When SrLa4Ti4O15 (P321) is calculated with r2SCAN meta-GGA, the high-frequency relative permittivity is 5.57, the min. optical phonon freq. (Γ point) is 49 1/cm, the maximum zone-center phonon frequency with LO-TO splitting is 795 1/cm and the average frequency of the IR-active modes is 108 1/cm.